Simulation summary

compound	symmetry	case	theory	remark	result
MgHgZn2Te4	No. 160	Zn-site Al (site 2 of 2), 1/8 substitution	MS-PBEl	doubtful: it includes the strain energy of another functional's geometry	energy of substitution 0.8 eV
WPt2Ni2	No. 12	(001)-oriented surface, film thickness 8.6 Å	r2SCAN+rVV10	-	E_vac − EF 5.0 eV
TaV3N3	No. 12	-	PBEsol+DMFT	-	max. long-lived d moment (PM state) 0.415 μB; instantaneous d-shell moment (maximum over sites) 1.835 μB; mass enhancement m*/m 1.463
YRuP	P-62m	Ni substituting for Ru, 1 in 9	PBEsol	-	density of states within about 0.4 eV of the Fermi energy 0.393 states/eV per atom
LaCu2P2	P-3m1	(10-11) surface, 12.1 Å film	rMS-RPBEl	-	density of states within about 0.2 eV of the Fermi energy 0.665 states/eV per atom
zirconium titanate (ZrTiO4)	-	thin film exposing the (110) face, t_film ≈ 7 Å, surface ∥ parent {100}_tet, S replacing the outermost O	HSE06	-	electron affinity 5.5 eV
Sc2CrIr5B2	No. 127	Cr-site vanadium, 1/4 substitution	r²SCAN	-	energy of substitution -0.8 eV
Sc5Sb4Bi	No. 71	-	r²SCAN	-	density of states within about 0.4 eV of the Fermi energy 0.167 states/eV per atom
Nb3Te4	No. 176	Te-site I (6-fold site), 1/16 substitution	r2SCAN+rVV10+SOC	doubtful: it includes the strain energy of another functional's geometry	energy of substitution 0.4 eV
IrRhIn2	No. 123	neutral In on the Rh site, pure-element reservoirs, 32-atom supercell	PET-MAD-S 1.6 (machine-learned potential)	-	formation enthalpy 2.0 eV
In3Al3NP5	No. 156	Al-site Si (site 1 of 3), 1/9 substitution	PET-OMat-S (machine-learned potential)	-	energy of substitution 1.1 eV
Cd3HgSe4	No. 6	-	HSE06	-	calculated largest Eg near the Fermi energy 1.069 eV; calculated occupied-unoccupied gap 1.069 eV
K2Sc2Bi2Se	No. 139	neutral Sc vacancy, 35 atoms per supercell	HLE17	doubtful: the cell, or its vacuum, may be too small for this result	density of states within about 0.4 eV of the Fermi energy 0.315 states/eV per atom
V4GaC3	P63/mmc	S substituting for C (site 1 of 2), 16.7% S	r²SCAN	-	density of states within about 0.4 eV of the Fermi energy 0.566 states/eV per atom
In2Al3P2As3	No. 8	neutral Al vacancy (next to 2 As and 2 P), pure-element reservoirs, 30-atom supercell	mBEEF	doubtful: it includes the strain energy of another functional's geometry	formation enthalpy 5.1 eV
ScIn2Hf4N7	C2/m	Ge substituting for In, 1 in 4	PBEsol	-	energy of substitution 0.2 eV
Zr8C4O	P-4m2	neutral C vacancy (site 1 of 3), 26-atom cell, from the pure elements	SevenNet-l3i5 (machine-learned potential)	-	formation enthalpy 2.2 eV
Fe3Ni	R-3m	(0001) surface, 4.0 Å film	LDA	-	net magnetization 2.3 μB/atom
Bi2S2Se	-	Se-site As in a sheet, 1/7 substitution	PBEsol+D3(BJ)	doubtful: it includes the strain energy of another functional's geometry	energy of substitution 1.9 eV
Hg6SeTe5	No. 3	Te-site Cl (site 1 of 3), 1/10 substitution	PBEsol+D3(BJ)	-	calculated largest Eg near the Fermi energy 0.277 eV; calculated occupied-unoccupied gap 0.000 eV
TiMn4Al	No. 216	-	r²SCAN	-	density of states within about 0.4 eV of the Fermi energy 1.144 states/eV per atom
Co8Pd	No. 139	-	PBEsol	-	cell parameter a 7.476 Å; lattice parameter c 3.525 Å
K2CrOF5	No. 15	-	LDA+U	-	highest spin moment of any atom 1.099 μB
KZnP	No. 187	(11-20)-oriented surface, film thickness 12.1 Å	r2SCAN+rVV10	-	calculated E_gap 1.5 eV
RuIr5Ga4	No. 123	(110)-oriented surface, film thickness 8.0 Å	PBEsol	-	density of states within about 0.2 eV of the Fermi energy 0.637 states/eV per atom
neptunium (Np)	No. 129	-	r²SCAN	-	density of states within about 0.4 eV of the Fermi energy 2.269 states/eV per atom
FeRu3Zn12	No. 38	-	r²SCAN	doubtful	E_mix (ref. RuZn3 and FeZn3, both I4/mmm) -17.71 meV atom⁻¹
Cd2HgS3	No. 1	Cd-site Bi (site 2 of 3), 1/12 substitution	r²SCAN	-	calculated largest Eg near the Fermi energy 1.121 eV; calculated occupied-unoccupied gap 0.000 eV
Ga2Si2O7	No. 12	-	HSE06	-	volume per atom 10 A^3/atom
Mn4GeS8	No. 166	neutral Mn vacancy (site 1 of 2), pure-element reservoirs, 26-atom supercell	HSE06	doubtful: it includes the strain energy of another functional's geometry	formation enthalpy 2.0 eV
Mg3BN3	P4/mmm	Pb substituting for B, 1 in 8	LDA	doubtful: it includes the strain energy of another functional's geometry	energy of substitution 6.8 eV
Sc3GaAl2P6	No. 21	-	r²SCAN	doubtful: the gap is so narrow that the bands may be inverted	hole conductivity effective mass (directional harmonic mean) 0.573 m0